DFT results

monoclinic NaLiGa2Si4O12 [C2, No. 5]
functional: DFT-r2SCAN
heat of formation: -2.70 eV atom⁻¹

Ca4ScHf3As8 [R-3m]
functional: DFT-r2SCAN
lightness in the CIE L*a*b* color space: 71
CIELAB red-green coordinate a*: -4
CIE 1976 b* coordinate: 13
CIELAB chroma: 13

trigonal PdCr2Te6 [P-31m, No. 162]
functional: r²SCAN+rVV10
K_0: 39 GPa

monoclinic C4H12N18O4Zn [P2_1/c, No. 14]
functional: r²SCAN+rVV10
mean atoms-in-molecules (AIM) charge on Zn: 1.39 e
mean atoms-in-molecules (AIM) charge on C: 1.62 e
mean atoms-in-molecules (AIM) charge on O: -1.25 e
mean atoms-in-molecules (AIM) charge on N: -0.56 e
mean atoms-in-molecules (AIM) charge on H: 0.61 e

monoclinic La4SnAsS2 [P2/m, No. 10]
functional: r²SCAN+rVV10
occupied Sn 5p band center relative to the Fermi level: -1.20 eV
electron occupation of the 4s subshell per arsenic atom: 1.5
occupied As 4s band center relative to the Fermi level: -10.33 eV
electron occupation of the 4p subshell per arsenic atom: 3.8
occupied As 4p band center relative to the Fermi level: -2.37 eV
electron occupation of the 3p subshell per sulfur atom: 4.6

tetragonal GdBiCuO4 [I4mm, No. 107]
functional: r²SCAN+rVV10
effective mass of holes in the a–b plane: 0.36 m_0

PbCrPaO6 [P312]
functional: DFT-r2SCAN
zz component of the O electric-field-gradient tensor in its principal axis system: -6.83 ×10²¹ V/m²
electric field gradient asymmetry η at the oxygen nucleus: 0.68
abs(C_Q) for O: 4.23 MHz
max. NQR freq. (O): 1.18 MHz

monoclinic B2S3 [Cc, No. 9]
functional: DFT-r2SCAN
mean atoms-in-molecules (AIM) charge on B: 1.61 e
mean atoms-in-molecules (AIM) charge on S: -1.07 e

tetragonal BaPt2InGa [P4/nmm, No. 129]
functional: DFT-r2SCAN
reflectivity for light of wavelength 450 nm: 41 %
reflectivity for light of wavelength 550 nm: 60 %
reflectivity for light of wavelength 633 nm: 64 %
reflectivity for light of wavelength 650 nm: 64 %

tetragonal MoCrNi2 [I4/mmm, No. 139]
functional: DFT-r2SCAN
molybdenum 4d density of states at the Fermi energy per eV per molybdenum atom: 0.85
chromium 3d density of states at the Fermi energy per eV per chromium atom: 0.89
nickel 3d density of states at the Fermi energy per eV per nickel atom: 0.74

Rh6IrCu [C2/m]
functional: DFT-r2SCAN
Fermi-level DOS including spin-orbit effects: 1.01 per eV per atom
binding energy per atom relative to free atoms (SOC included): 5.22 eV atom⁻¹

Cs4K3NaCl8 [R-3m]
functional: DFT-HSE06
calculated E_g^SOC: 6.16 eV

rhombohedral Sc4Au2ZnGa [R-3m, No. 166]
functional: DFT-r2SCAN
reflectivity for light of wavelength 450 nm: 43 %
reflectivity for light of wavelength 550 nm: 41 %
reflectivity for light of wavelength 633 nm: 40 %
reflectivity for light of wavelength 650 nm: 39 %

hexagonal FrIrO3 [P6_3/mmc, No. 194]
functional: DFT-r2SCAN
Fermi-level DOS including spin-orbit effects: 0.53 per eV per atom

orthorhombic ZrO2 [Pbca, No. 61]
functional: DFT-r2SCAN
K_0: 181 GPa
expt.: bulk modulus 290 GPa (OI)

tetragonal Y3Co4B4N3 [I4/mmm, No. 139]
functional: DFT-r2SCAN
electron occupation of the 2p subshell per nitrogen atom: 4.1
occupied N 2p band center relative to the Fermi level: -4.79 eV